Within r2SCAN, the (101) SmPt2Si2 surface [P4/nmm, no. 129] is found to have a surface energy γ of 1.49 J m-2.
Within r2SCAN, Fe2Ir [I4/mmm, no. 139] is found to have a formation energy from the elements of -0.17 eV/atom.
Cd3BeS4 [I-42m, no. 121] was studied in r2SCAN, where its K0 equals 68 GPa.
the (100) Rb2NaScF6 surface [Fm-3m, no. 225] was studied in r2SCAN, where its ionisation energy equals 6.96 eV.
Within r2SCAN, the (10-14) Fe2Co3Ga surface [P-3m1, no. 164] is found to have a surface energy γ of 2.41 J m-2.
Within r2SCAN, CuAgAu2 [P4/mmm, no. 123] is found to have a formation energy from the elements of -0.07 eV/atom.
Y(OH)2Cl [P2_1/m, no. 11] was studied in r2SCAN+rVV10, where its formation energy from the elements equals -2.36 eV/atom.
Within r2SCAN+U+rVV10, tetravanadium heptoxide (V4O7) [P-1, no. 2] is found to have a formation energy from the elements of -2.51 eV/atom. Measurements on it find a formation enthalpy of -631 kcal/mol (298 K).
Within r2SCAN, the (401) Au6Ga5 surface [Cm, no. 8] is found to have a surface energy γ of 0.60 J m-2.
Within r2SCAN, HfNi2B2 [C2/c, no. 15] is found to have a magnetic moment of 0.00 μ_B/atom.
Within r2SCAN, Ca2Ni6P5 [I4/mmm] is found to have a ρ of 5.56 g cm⁻³, an E_hull (compound itself excluded from the hull) of 16 meV/atom, an E_coh of 4.59 eV/atom and a density of states at the Fermi level of 0.53 per eV per atom.
Within HSE06, Mn2Ti3O8 [C2/m, no. 12] is found to have a cell volume per atom of 11.2 A^3/atom.
The (20-3) surface of CF4 [C2/c] was studied in r2SCAN+D4, where its surface energy γ equals 0.07 J m-2.
Within r2SCAN, the (100) tetragonal SrCuO2 surface is found to have a surface energy γ of 1.18 J m-2.
Within r2SCAN+rVV10, the (103) AgCuZnGeTe4 surface [I-4, no. 82] is found to have a surface energy γ of 0.51 J m-2.
Within r2SCAN, Au2TiAl [Fm-3m] is found to have a shear modulus of 26 GPa and a modulus of elasticity in tension of 73 GPa.
the (001) AsSe2 surface [C2, no. 5] was studied in r2SCAN, where its surface energy γ equals 0.05 J m-2.
Bi2(TeO4)(TeO3)2 [C2/c, no. 15] was studied in HSE06, where its magnetic moment equals 0.00 μ_B/atom.
MnTi2S6 [P-3m1] was studied in HSE06 (remark: the magnetic order is undecided), where its maximum local magnetic moment equals 3.34 Bohr magnetons and its net magnetization equals 0.00 T.
Within r2SCAN, Ti3MoRh [Cmcm] is found to have a formation energy from the elements of -0.45 eV/atom.
Within r2SCAN, the (010) Ti2Ta2NbC5 surface [C2/m, no. 12] is found to have a surface energy γ of 1.73 J m-2.
Within r2SCAN, the (111) surface of Ru5ZnSi4 [P4/mmm] is found to have a surface energy γ of 2.14 J m-2.
Within r2SCAN, CeNi6Zn6 [Immm] is found to have a ρ of 8.52 g cm⁻³, an E_hull (compound itself excluded from the hull) of 42 meV/atom, an E_coh of 3.39 eV/atom and a density of states at the Fermi level of 0.56 per eV per atom.
Within r2SCAN, the (310) Hg2Ge2As3P surface [C2, no. 5] is found to have a surface energy γ of 0.51 J m-2.